Simulation summary

intermetallic Sc6NiZn5 in Cmmm by vdW-DF => electronic DOS in a window of about ±0.4 eV centered on the Fermi energy 0.822 states/eV per atom
CaMgF4 in I41md by HSE06 => density 2.891 g/cm3, average nearest-neighbour interatomic distance 2.028 angstrom, lattice parameter a 6.970 angstrom, cell length c 6.639 angstrom, average bond length from Mg to its 6 closest atoms 2.042 angstrom, average bond length from Ca to its 6 closest atoms 2.239 angstrom
barium silver gallium germanide BaAgGaGe2 in I-4m2, (100) slab, 6.9 Å film by TM => electronic DOS in a window of about ±0.2 eV centered on the Fermi energy 0.424 states/eV per atom
SnGe2Si4 in P1, As substituting for Sn (next to 1 Ge, 1 Si and 2 Sn), 1 in 4 by LDA => electronic DOS in a window of about ±0.4 eV centered on the Fermi energy 0.186 states/eV per atom